First-principles data

zinc-blende GeSi (F-43m), Er on Ge's site, ordered model, charge +1, Er relaxed off the site, no free-carrier scattering
functional: r2SCAN + T-matrix and Boltzmann transport
remark: this method missed its lab check on dopants that give free carriers; the real, disordered material conducts heat much less well; sensitive to a small gap between the defect's levels
n<sub>defect</sub> for a 10% reduction in κ<sub>L</sub> at 300 K: 7.3e+17 cm^-3
n<sub>defect</sub> for a 50% reduction in κ<sub>L</sub> at 300 K: 1.4e+19 cm^-3